We ran PBE+D3(BJ) on ZrSSe (P3m1) and found that its bulk elastic modulus is 39 GPa.